Computed values

Task: estimate the r²SCAN+rVV10//rev-vdW-DF2 result for the reaction MoOF4(g) + 3 CO(g) → Mo(s) + 2 CF2O(g) + CO2(g) (remark: this method missed its lab check, putting depositions too far uphill).
Answer: electronic reaction energy 0.36 eV, reaction free energy with each gas at 1 bar (200 °C) 1.44 eV, reaction free energy with each gas at 1 bar (300 °C) 1.63 eV and reaction free energy with each gas at 1 bar (400 °C) 1.82 eV

Q: What does RPBE//rev-vdW-DF2 give for the reaction Ru(MeCp)2(g) + 17 CH3CH2OH(g) → Ru(s) + 17 CH3CHO(g) + 12 CH4(g) (remark: this method missed its lab check, putting depositions too far uphill)?
A: The electronic reaction energy is -1.17 eV, the reaction free energy with each gas at 1 bar (200 °C) is -11.36 eV, the reaction free energy with each gas at 1 bar (300 °C) is -13.07 eV and the reaction free energy with each gas at 1 bar (400 °C) is -14.78 eV.

Task: estimate the rev-vdW-DF2 result for the reaction Rh(cod)Cp(g) + 35/2 H2(g) → Rh(s) + 13 CH4(g) (cod: 1,5-cyclooctadiene) (remark: this method missed its lab check, putting depositions too far uphill).
Answer: electronic reaction energy -13.93 eV, reaction free energy with each gas at 1 bar (200 °C) -9.24 eV, reaction free energy with each gas at 1 bar (300 °C) -8.79 eV and reaction free energy with each gas at 1 bar (400 °C) -8.28 eV